First-principles data

* AlZn$_{3}$Ag$_{2}$ (R$\bar{3}$m, no. 166): PBEsol lowest optical phonon at the zone centre (negative if imaginary) -44.56 cm⁻¹
* AlGaZn$_{2}$Y (Imm2, no. 44): PBEsol lowest optical phonon at the zone centre (negative if imaginary) 95.38 cm⁻¹, electron-phonon coupling constant λ 0.182, electrons' mean free path at 300 K 19.70 nm
* CuBC$_{4}$N$_{4}$ (copper(I) tetracyanoborate) (P$\bar{4}$3m, no. 215), -1.5% uniaxial strain along [001]: HSEsol lowest optical phonon at the zone centre (negative if imaginary) 86.03 cm⁻¹
* ordered In$_{0.5}$Ga$_{0.5}$Sb (Pmm2, no. 25): PBEsol lowest optical phonon at the zone centre (negative if imaginary) 32.89 cm⁻¹
* Zn$_{4}$BeSSe$_{4}$ (R3m, no. 160): PBEsol lowest optical phonon at the zone centre (negative if imaginary) 39.83 cm⁻¹
* BaTiN2 (I-42d): PBEsol lowest optical phonon at the zone centre (negative if imaginary) 83.75 cm⁻¹, mean electronic relative permittivity 7.832, long-wavelength refractive index (mean over directions) 2.799, birefringence (extraordinary less ordinary index) -0.157
* orthorhombic copper germanium selenide, +1% biaxial strain in the (010) plane, other dimensions held: PBEsol lowest optical phonon at the zone centre (negative if imaginary) 54.21 cm⁻¹
* LiAlI4 (I-4), -1.5% biaxial strain in the (100) plane: PBEsol lowest optical phonon at the zone centre (negative if imaginary) 27.91 cm⁻¹
* Al$_{2}$Ga$_{2}$Sc$_{3}$N$_{7}$ (R$\bar{3}$m, no. 166), on the lattice of Sc3In2Al2N7: PBEsol lowest optical phonon at the zone centre (negative if imaginary) -115.7 cm⁻¹
* L12 AuAg3 (Pm-3m): EAM (force field) lowest optical phonon at the zone centre (negative if imaginary) 98.61 cm⁻¹
* NbO (niobium monoxide) (Pm$\bar{3}$m, no. 221), +1% uniaxial strain along [111]: N12 lowest optical phonon at the zone centre (negative if imaginary) 181.8 cm⁻¹
* Heusler FeCo2Ge (Fm-3m), +2.4% uniaxial strain along [110], other dimensions held: PBEsol lowest optical phonon at the zone centre (negative if imaginary) 187.0 cm⁻¹
* Mg3BN3 (P63/mmc): PBEsol lowest optical phonon at the zone centre (negative if imaginary) 48.27 cm⁻¹
* Fe2Ni3Pd (P4/mmm): SevenNet-l3i5 (machine-learned potential) lowest optical phonon at the zone centre (negative if imaginary) 85.63 cm⁻¹
* WZr$_{2}$N$_{3}$ (Immm, no. 71): HSE06 lowest optical phonon at the zone centre (negative if imaginary) -129.3 cm⁻¹
* AcAgPH (P4/nmm, no. 129): SevenNet-0 (machine-learned potential) lowest optical phonon at the zone centre (negative if imaginary) 56.54 cm⁻¹